Calculated properties

intermetallic Na2Li (space group Cmcm); PBEsol; mean distance from Li to its 12 nearest neighbours: 3.499 Å
LiMg3Sc4Pt4 (space group P-1); r2SCAN; mean distance from Li to its 12 nearest neighbours: 2.924 Å